DFT results

| Formula | Space group | System | Theory | Remark | Tension-positive uniaxial stress [GPa] |
|---|---|---|---|---|---|
| C24H56BiI9N4 | No. 2 | +3% [010] uniaxial strain, lateral dimensions fixed | hybrid DFT (HSE06) | doubtful: the cell may not be fully relaxed | 0.088 |
| Nb6InGa | Pm-3 | -1.2% uniaxial strain along [111] | DFT-PBEsol | - | -1.178 |